Simulation summary

crystal, system, method, remark, result
gas-phase dissociative electron attachment e⁻ + GaMe2(acac) → GaMe2 + acac⁻, acac: acetylacetonato, B2GP-PLYP-D3(BJ)//ωB97X-D3(BJ), not checked against measurements, 0 K thermochemical limit for the reaction 2.05 eV
2H polytype of MoSe2 (P63/mmc) with vanadium replacing 12.5% of the molybdenum (2.0×10²¹ dopant atoms per cm³), "bulk layered host at its undoped r2SCAN+rVV10 lattice constants, regularly spaced neutral dopants, without spin-orbit effects", LAK on r2SCAN+rVV10 geometries, the same calculation in HSE06 missed its lab check, "m_opt (pristine host, rigid-band model, equal hole density) 1.05 mₑ; unscreened plasma energy of the undoped host in the rigid-band approximation at the same hole concentration 1.63 eV"
"otherwise adsorbate-free Si0.5Ge0.5(001) 2×1 surface, epitaxially strained to Si (−2.0%)", "reaction BCl2* → BCl* + Cl* (decomposition of an adsorbed fragment; the group's Cl moves to a surface Si atom that is two bonds from its site, and its B atom bonds to a surface Ge atom that is two bonds from its site) at the two atoms of one dimer (Si-BCl2 and Si-Cl), 2.36 nm² surface cell", RPBE//r2SCAN+rVV10, not checked against measurements; one random arrangement of the alloy, "energy of reaction to the product, lowest-energy site found 0.11 eV"
α-alumina, "Cl_O-Cl_O, charge +2, atom: Al with 4 O at 1.79 to 1.94 Å and 2 Cl at 2.27 to 2.29 Å, 2.3 Å from the defect", PBEsol ΔSCF on r2SCAN geometries, "such values missed their lab check, which had only other elements", Al 2p XPS chemical shift relative to the defect-free host 0.62 eV
reaction Al(acac)(CH3)2* → Al(CH3)2* + acac* on Rh(111), acac: acetylacetonate, rev-vdW-DF2, this method missed its lab check; a bond is so stretched that an adsorbate may be little more than its pieces, activation energy from the adsorbed reactant 1.10 eV
amorphous InGaZnO4 (cooled at 270 K/ps), "O atom (bonded to 1 In and 2 Ga; 3.41 Å from the defect) at interstitial H (charge +1; as a hydroxyl; nearest metals Ga at 2.4 Å, Zn at 2.6 Å, Ga at 2.6 Å, In at 2.7 Å and In at 2.7 Å)", r²SCAN, such values missed their lab check; a learned potential made the glass, ¹⁷O quadrupolar coupling constant C_Q 5.90 MHz; asymmetry parameter η of the electric field gradient tensor 0.57
the reaction Ru(CH2CHCH2)2* + H* → Ru(CH2CHCH2)* + CH3CHCH2* on Ru(0001), -, harmonic transition-state theory on optB88-vdW//rev-vdW-DF2, "the same calculation in rev-vdW-DF2 missed its lab check on barriers; the barrier may be far too high, as the path may not begin at the reactant's lowest pose", "log10 of the forward reaction rate per site in s⁻¹ at unit coverages and 200 °C -2.3; log10 of the forward reaction rate per site in s⁻¹ at unit coverages and 300 °C 0.6; log10 of the forward reaction rate per site in s⁻¹ at unit coverages and 400 °C 2.6; log10 of the reverse rate constant in s⁻¹ at 300 °C, per site at unit coverages 1.3"
OH-terminated amorphous SiO2 (4.1 OH nm⁻²), "reaction O-H* + Ru(tmm)(CO)3 → O-Ru(CO)3(tmm·H)* (Ru(tmm)(CO)3 = tricarbonyl(trimethylenemethane)ruthenium) at a full inhibitor layer of butylphosphonic acid (bound by BuPO3H2 + OH* → PC4H10O3* + H2O; 3.4 per nm²), less one molecule per cell,, 1.45 nm² supercell", r2SCAN+rVV10, not checked against measurements; one patch of a glass that a learned potential made; the slab has a lower form, "apparent barrier (transition state vs. separated reactants) 1.06 eV; surface reaction barrier starting from the adsorbed state 1.76 eV; ΔE‡ shift of the TS level by the inhibitor (inhibited − uninhibited, best site on each) 0.89 eV; reaction energy from the separated reactants to the adsorbed products 0.03 eV"
(0001) surface of AlN with three fluorine atoms for every four outermost aluminum atoms, "surface Al atom (bonded to F and 3 N; 1.7 Å below the adsorbate-free surface's top heavy atom) beside reacted AlMe2Cl (split into C2H6Al (on Al and F) and Cl (on Al)), coverage = 1.00/nm2", PBEsol ΔSCF on r2SCAN+rVV10 geometries, "its lab check passed, but had no case like this; the slab has an unscreened polarization field; the slab's own field lowers the top's lines by roughly 0.55 eV against the substrate's; other products may be lower", binding energy offset of the aluminum 2p3/2 photoemission peak from the substrate's own peak -0.33 eV
surface reaction Mo(NH2)I3(ads) → MoI3(ads) + NH2(ads) on Mo/N-terminated β-Mo2N(001), -, optB88-vdW//rev-vdW-DF2, "this method puts whole depositions too far uphill; the program warned about an electronic state; close to its periodic image, so may depend on the cell's size", ΔEr (each adsorbed species calculated separately) 0.86 eV
gas-phase dissociative electron attachment e⁻ + ZnMe(nBu) → Zn(nBu) + CH3⁻, -, PBE0-D3(BJ)//ωB97X-D3(BJ), not checked against measurements, 0 K thermochemical limit for the reaction 3.08 eV
gas-phase reaction TiCl(NMe2)3 → TiCl(NMe2)2 + NMe2, -, PBE0-D3(BJ), -, "Ti-N internuclear distance to the outgoing ligand in the undissociated reactant 1.872 Å; cumulative Wiberg-Mayer bond order of the leaving ligand to the remaining fragment 1.06; relaxed force constant of the cleaved bond, before cleavage 336 N/m; Bader fragment charge of the leaving ligand before dissociation -0.46 e; bond snapping energy (electronic, unrelaxed fragments) 356 kJ mol⁻¹"